crystal; symmetry; case; method; remark; result
bixbyite diindium trioxide; Ia-3, #206; Mg on the In site, charge +1, spin 1, on the In site with 6 O at a mean 2.19 Å, about C1 symmetry, nucleus: O with 1 Mg at 2.06 Å and 2 In at 2.26 to 2.28 Å, 3.08 Å from the atom with the most spin; HSE06; a lower, rearranged state exists; "principal ¹⁷O hyperfine value (smallest in size) 26.2 MHz; principal ¹⁷O hyperfine value (middle in size) 28.0 MHz; principal ¹⁷O hyperfine value (largest in size) -130 MHz; core-polarization part of the isotropic ¹⁷O hyperfine coupling 45.8 MHz"
dissociation step Mo(NH3)(CO)(ad) → Mo(NH3)(ad) + CO(ad) on β-Mo2N(001) with mixed Mo/N termination; -; -; harmonic transition-state theory on rev-vdW-DF2; this method missed its lab check on barriers; "log10 of the forward rate constant in s⁻¹ (200 °C) 7.8; log10 of the forward rate constant in s⁻¹ (300 °C) 8.7; log10 of the forward rate constant in s⁻¹ (400 °C) 9.3; log10 of the backward rate constant in s⁻¹ (300 °C, per site at unit coverages) 8.2"
vacant O site near the boundary between non-crystalline La2O3 and non-crystalline SiO2; -; 1.8 Å into the amorphous La2O3 from interface 1, total charge 0, reaction: the O vacancy + H2 → 2 H on its cations; HISS + transition-state theory with a kT/h prefactor; "one path at one site in one model; the products have a lower arrangement; a lower spin state wasn't relaxed; not checked against measurements"; "log10 of the zero-point-corrected reverse rate per second (at 125 °C) -23.8; log10 of the zero-point-corrected reverse rate per second (at 400 °C) -8.5"
amorphous Al2O3 surface at a coverage of 7.2 OH per nm²; -; "Si atom (in a molecule with no bond to the surface; bonded to 3 C and Cl) of intact adsorbed SiMe3Cl, coverage 0.90 per nm²"; r2SCAN on r2SCAN+rVV10 geometries; "one small patch, and a learned potential made the glass; the surface is metastable, as it has a lower form; at best metastable, as a reacted form is lower"; "Bader charge of Si (ground state) 2.80 e; Bader charge of Si (with the core hole, counting its charge) 1.85 e; adsorbate's gain of Bader electrons with the core hole (which overstates the charge transfer) 0.07"
wurtzite AlN with B on 4.17% of the cation sites; -; (0001) film at 0% biaxial strain, one quasi-random Al46B2N48 cell, single domain; GGA-PBEsol; not checked against measurements; "piezoelectric constant e33 1.56 C/m²; piezoelectric constant e31 -0.62 C/m²; piezoelectric constant e15 -0.31 C/m²; piezoelectric constant e31,f of a clamped film -1.09 C/m²"
bare, unpassivated (001) surface of the C54 polymorph of TiSi2; -; "Si atom (in C3H9Si; bonded to 3 C, and to Si of the surface) of reacted SiHMe3 (split into C3H9Si (on Si and Ti) and H (on Si and Ti)), coverage 0.64 per nm²"; r2SCAN+rVV10; "the thin slab distorts; the surface is metastable, as it has a lower form; other products may be lower"; "shortest bond length Si-C 1.88 Å; longest bond length Si-C 1.91 Å; bond length Si-Si (to the surface) 2.38 Å; height above the adsorbate-free surface's top heavy atom 2.4 Å"
Si-rich antiphase boundary on (1 1 1) with displacement vector 1/2[1 0 0] in fluorite NiSi2; -; -; r²SCAN; -; radius of the largest interstitial hole, to the nearest nucleus 2.33 Å
Ru(0001), with a quarter layer of O in hcp hollows (2×2); -; reaction H2S → SH* + H* (dissociative adsorption), 1.01 nm² cell; r2SCAN+rVV10; this method missed its lab check on barriers; "activation barrier (from the adsorbed state) 0.44 eV; transition-state energy (relative to the separated reactants) -0.97 eV; reverse barrier 0.21 eV"
reaction CoCp(CO)* → Co(CO)* + (Cp)* on Al/Co-terminated CoAl(110); -; -; harmonic transition-state theory on optB88-vdW//rev-vdW-DF2; "the same calculation in rev-vdW-DF2 missed its lab check on barriers; DFT didn't follow the whole path"; "log10 of the forward rate constant in s⁻¹ (200 °C) -0.2; log10 of the forward rate constant in s⁻¹ (300 °C) 2.2; log10 of the forward rate constant in s⁻¹ (400 °C) 3.8; log10 of the backward rate constant in s⁻¹ (300 °C, per site at unit coverages) 9.7"
amorphous In-Zn-O with In:Zn = 1:2; -; "Zn atom (neighbours O at 1.94, 1.99, 2.06 and 2.24 Å; H at 1.66 Å; nearest metal Zn at 2.76 Å; 1.66 Å from the defect) at interstitial H (charge 0; as H on metal; nearest metals Zn at 1.7 Å, Zn at 1.8 Å, In at 2.8 Å, Zn at 2.9 Å and Zn at 3.3 Å)"; r²SCAN; "a learned potential made the glass; the structure isn't a minimum in HSE06; the isotropic part lacks core polarization; this form is never the stable one in HSE06"; "isotropic ⁶⁷Zn hyperfine coupling -18.9 MHz; principal ⁶⁷Zn hyperfine value (smallest in size) -6.2 MHz; principal ⁶⁷Zn hyperfine value (middle in size) -17.8 MHz; principal ⁶⁷Zn hyperfine value (largest in size) -32.7 MHz"
wurtzite gallium mononitride; -; B on the Ga site neighboring a native N interstitial, charge +2, spin 1/2, about Cs symmetry; PBEsol on HSE06 geometries; -; "net spin on all the B atoms 0.00 electrons; net spin on all the Ga atoms 0.12 electrons; net spin on all the N atoms 0.89 electrons"
the reaction CH2N* → CH2* + N* on Ni(111); -; -; harmonic transition-state theory on optB88-vdW//rev-vdW-DF2; the same calculation in rev-vdW-DF2 missed its lab check on barriers; "log10 of the forward rate constant in s⁻¹ (200 °C) -2.1; log10 of the forward rate constant in s⁻¹ (300 °C) 0.5; log10 of the forward rate constant in s⁻¹ (400 °C) 2.4; log10 of the backward rate constant in s⁻¹ (300 °C, per site at unit coverages) 3.1"
Sn_3 cluster adsorbed on Cu(111); -; lowest heaped or upright form; r2SCAN+rVV10; -; "shortest Sn-Sn distance within the cluster 2.81 Å; shortest distance to a surface Cu atom 2.58 Å; net Bader charge on the cluster 0.39 e; net Hirshfeld spin moment on the cluster 0.0 μB; adhesion energy against the free cluster frozen in this shape (positive if bound) 4.77 eV"
the gas-phase reaction AlHMe2 → AlHMe + Me; -; -; CCSD(T)//PBE0-D3(BJ); not checked against measurements; bond dissociation enthalpy at 298 K 343.5 kJ/mol
the gas-phase reaction Ga(NMe2)3 → Ga(NMe2)2 + NMe2; -; -; PBE0-D3(BJ); not checked against measurements; "bond dissociation enthalpy at 298 K 293.3 kJ/mol; reaction entropy at 298 K and 1 bar 204 J/(mol K)"
gas-phase dissociative ionization e⁻ + Rh(acac)(cod) → Rh(acac) + cod⁺ + 2 e⁻; -; acac: acetylacetonato, cod: 1,5-cyclooctadiene; B2GP-PLYP-D3(BJ)//ωB97X-D3(BJ); "not checked against measurements; a ground state's spin is unsure"; thermochemical threshold energy at 0 K 12.83 eV